crystal  symmetry  system  theory  remark  result
hydroxylated (101) face of α-cristobalite SiO₂ with 4.9 OH nm⁻² present as single silanols  -  band of the Si-O stretch of OH bonded to Si (mixed with the motion of the slab's own bonds; the lower in wavenumber of 2 such; one mode per cell) at the reacting site after the step O-SiMe3* + AlMe2(OiPr) → O-AlMe(OiPr)* + SiMe4 (earlier: SiMe3(NMe2) binds at O-H and loses NMe2 as HNMe2), 1.6 nm² cell  r2SCAN+rVV10  such values missed their lab check in r2SCAN+rVV10; the product may have lower forms  harmonic wavenumber 917 cm-1; harmonic wavenumber with D in place of H 924 cm-1
clean Ir(111) surface  -  band of the antisymmetric deformation of CH3 bonded to N (the higher in wavenumber of 2 such; 2 modes per cell) at the reacting site after the step SiMe3* → SiMe2* + Me* (earlier: SiMe3(NMe2) dissociates at its bond to NMe2), 1.0 nm² cell  r2SCAN+rVV10  such values missed their lab check in r2SCAN+rVV10; the product may have lower forms  harmonic wavenumber (intensity-weighted mean) 1463 cm-1; harmonic wavenumber with D in place of H 1057 cm-1
β-Si3N4(0001) with 6.0 NH2 and 6.0 NH per nm²  -  band of the Mo-C stretch of C bonded to Mo and O (mixed with the torsion of NH2 bonded to Si; the lower in wavenumber of 2 such; one mode per cell) at the reacting site after the step Mo(CO)6 → Mo(CO)5* + CO, 1.5 nm² cell  rev-vdW-DF2  such values missed their lab check in r2SCAN+rVV10; the product may have lower forms; less sure, as it couples to atoms that were held  harmonic wavenumber 421 cm-1
H/Si(001)-(2×1)  -  band of the Ge-B stretch of BH2 bonded to Ge and Si (mixed with the twist of BH2 bonded to Ge and Si; one mode per cell) at the reacting site after the step BH3(g) + H* → BH2* + H2(g) (at a surface Ge atom next to Si), 2.4 nm² cell  DFT (PBEsol)  the product may have lower forms  harmonic wavenumber 615 cm-1
clean Ru(0001) surface  -  band of the rock of CH3 bonded to N (mixed with the antisymmetric N-C stretch of CH3 bonded to N; the 2nd highest in wavenumber of 4 such; 10 modes per cell) at the reacting site after the step Hf(NMe2)4 → Hf(NMe2)3* + NMe2*, 1.0 nm² cell  rev-vdW-DF2  such values missed their lab check in r2SCAN+rVV10; the product may have lower forms  harmonic wavenumber (intensity-weighted mean) 1057 cm-1
hydroxyl-covered (0001) face of alpha-Al₂O₃ with 15.3 bridged OH groups/nm²  -  band of the O-H stretch of hydrogen-bonded OH bonded to two Al (the lower in wavenumber of 2 such; one mode per cell) at the reacting site after the step O-H* + (O)2MoF4* → (O)3MoF3* + HF (earlier: MoF6 binds at O-H and loses F as HF, then the grafted group loses F as HF to another O-H), 1.4 nm² cell  rev-vdW-DF2  such values missed their lab check in r2SCAN+rVV10; the product may have lower forms  harmonic wavenumber 3415 cm-1
monoclinic hafnium oxide  #14  hydrogen-niobium pair (Hᵢ–Nb_{Hf}), charge -1, C1 symmetry, local vibrational mode: the highest of 3, mainly a stretch of Nb-H  PBEsol at r2SCAN's lattice  -  harmonic wavenumber 1658 cm-1
Ge(100)-(2×1), with one OH and one H on each dimer, and every OH on the same side of the row  -  band of the Ge-O stretch of OH bonded to Ge (3 modes per cell) at the reacting site before the step O-H* + MoO2Cl2 → O-MoO2Cl* + HCl, 1.3 nm² cell  rev-vdW-DF2  -  harmonic wavenumber (intensity-weighted mean) 615 cm-1
4H-silicon carbide  -  nitrogen-sulfur pair (Nᵢ–S_{C}), 4H polytype, charge +1, C1 symmetry, local vibrational mode: the highest of 2 found about its light atoms, an asymmetric C-N-Si stretch  RPBE at r2SCAN's lattice  -  harmonic wavenumber 1288 cm-1
cubic yttrium oxide  -  oxygen-silicon pair (Oᵢ–Si_{Y}), charge +1, C1 symmetry, local vibrational mode: the highest of 5, mainly a stretch of O-O  PBEsol at r2SCAN's lattice  its lab check passed, but had no case like this  harmonic wavenumber 923 cm-1
zinc-blende ZnS(110), with one H2S for each top Zn, a third of them split into SH and H  -  band of the S-H stretch of weakly hydrogen-bonded SH2 bonded to Zn (the highest in wavenumber of 4 such; one mode per cell), 1.2 nm² cell  r2SCAN+rVV10  -  harmonic wavenumber 2449 cm-1; harmonic wavenumber with D in place of H 1760 cm-1
wurtzite gallium nitride  #186  sulfur substituting for nitrogen (S_{N}), charge +1, C3v symmetry, local vibrational mode: the 2nd highest of 2, 2-fold degenerate, in a phonon gap  PBEsol at r2SCAN's lattice  its lab check passed, but had no case like this  harmonic wavenumber 392 cm-1
wurtzite aluminum nitride  #186  silicon-silicon pair (Si_{Al}–Si_{Al}), charge 0, C1 but nearly Cs symmetry, local vibrational mode: the 2nd highest of 2, mostly of atoms other than the defect's Si and Si, in a phonon gap  HSE06 at r2SCAN's lattice  its lab check passed, but had no case like this  harmonic wavenumber 606 cm-1
a-InGaZnO₄ terminated by OH at an areal density of 6.9 nm⁻²  -  band of the O-H stretch of OH bonded to Ga (one mode per cell) at the reacting site before the step O-H* + O-SiH2(NEt2)* → (O)2SiH2* + HNEt2 (earlier: SiH2(NEt2)2 binds at O-H and loses NEt2 as HNEt2), 1.2 nm² cell  DFT (PBEsol)  such values missed their lab check in r2SCAN+rVV10; one small patch, and a learned potential made the glass  harmonic wavenumber 3701 cm-1
A-type lanthanum oxide  -  nitrogen-aluminum pair (N_{O}–Al_{La}), charge +4, at a 4-fold site of O, C1 symmetry, local vibrational mode: the 2nd highest of 6, an asymmetric O-N-O stretch  r2SCAN meta-GGA  its lab check passed, but had no case like this  harmonic wavenumber 933 cm-1; harmonic wavenumber (¹⁵N in place of ¹⁴N at the defect's N) 913 cm-1
diamond (carbon)  -  carbon-tin pair (Cᵢ–Sn_{C}), charge -1, Cs symmetry, local vibrational mode: the highest of 5 found about its light atoms, mainly a stretch of C-C  HSE06 at r2SCAN's lattice  the defect has a further local mode, which wasn't calculated  harmonic wavenumber 1870 cm-1
clean Mo(110) surface  -  band of the bend of CH bonded to two C and two Mo (mixed with the bend of CH bonded to two C and Mo; C-C stretch of CH bonded to two C and Mo; the 4th highest in wavenumber of 7 such; 2 modes per cell) at the reacting site before the step C5H5* + H* → CpH (earlier: CpH dissociates at a bond to H), 1.1 nm² cell  rev-vdW-DF2  such values missed their lab check in r2SCAN+rVV10  harmonic wavenumber (intensity-weighted mean) 1006 cm-1